Simulation summary

compound; space group; system; functional; result; experimental value
MgIr2Ga; Fm-3m; -; PET-OMat-S (machine-learned potential); lowest ω_opt(Γ) (< 0 if imaginary) 133.7 cm^-1; -
Ra2MgSeO6; Fm-3m; -; HSE06; lowest ω_opt(Γ) (< 0 if imaginary) 110.1 cm^-1; -
Ca2DyS3; P-3m1, trigonal; -; PET-OMat-S (machine-learned potential); lowest ω_opt(Γ) (< 0 if imaginary) 101.5 cm^-1; -
CIn4Cl6O; R3m, rhombohedral; -; HSE06+D3(BJ); lowest ω_opt(Γ) (< 0 if imaginary) -64.31 cm^-1; -
Be2SnGeAs4; I-4, tetragonal; +2% (001) biaxial strain; r²SCAN; lowest ω_opt(Γ) (< 0 if imaginary) 93.76 cm^-1; -
β-plumbic oxide; -; +0.5% (110) biaxial strain; r²SCAN; lowest ω_opt(Γ) (< 0 if imaginary) 55.72 cm^-1; -
Ag4NiAu; P4/mmm, tetragonal; -; r²SCAN; lowest ω_opt(Γ) (< 0 if imaginary) 50.19 cm^-1; -
Ba3GeSe5; I4/mcm, tetragonal; -; PBEsol; lowest ω_opt(Γ) (< 0 if imaginary) 28.76 cm^-1; -
LiLaSTe; P3m1; -; PBEsol; "lowest ω_opt(Γ) (< 0 if imaginary) 87.09 cm^-1; average electronic part of the relative permittivity 6.215; polarization-averaged long-wavelength refractive index 2.493; optical anisotropy Δn (ne − no) -0.400"; -
KCaBiI6; P312, trigonal; -0.8% (0001) biaxial strain; PBEsol; "lowest ω_opt(Γ) (< 0 if imaginary) 13.30 cm^-1; average electronic part of the relative permittivity 4.249; polarization-averaged long-wavelength refractive index 2.061; optical anisotropy Δn (ne − no) -0.138"; -
Cs2NaRhI4Br2; C2/m; -; MACE-MPA-0+D3(BJ) (machine-learned potential); lowest ω_opt(Γ) (< 0 if imaginary) 25.80 cm^-1; -
SrHg2Mg2; I4/mmm; -; PBEsol; lowest ω_opt(Γ) (< 0 if imaginary) 49.48 cm^-1; -
MAX-phase Zr2InN; -; +1.5% (0001) biaxial strain, out-of-plane dimension fixed; r²SCAN; lowest ω_opt(Γ) (< 0 if imaginary) 63.50 cm^-1; -
Sn2Mg2S3Se; Pmm2, orthorhombic; -; PBEsol; lowest ω_opt(Γ) (< 0 if imaginary) -87.11 cm^-1; -
SiO2 (silicon(IV) oxide); Ibam, orthorhombic; -3.6% (010) biaxial strain; r2SCAN+D4; "lowest ω_opt(Γ) (< 0 if imaginary) -86.00 cm^-1; average electronic part of the relative permittivity 2.446; polarization-averaged long-wavelength refractive index 1.564"; "unstrained SiO2 (phase not stated): electronic permittivity = 2.3 (from n squared); unstrained SiO2 (quartz, P3121): refractive index = 1.553 (at 589.3 nm, 293 K)"
zinc-blende aluminum monophosphide; F-43m, cubic; +2.4% uniaxial strain parallel to [111]; r2SCAN+D3(BJ)-ATM; "lowest ω_opt(Γ) (< 0 if imaginary) 430.6 cm^-1; average electronic part of the relative permittivity 7.345; polarization-averaged long-wavelength refractive index 2.710; optical anisotropy Δn (ne − no) 0.032"; "unstrained AlP (cubic, F-43m): electronic permittivity = 7.6; unstrained AlP (zincblende, F-43m): refractive index = 3 (300 K)"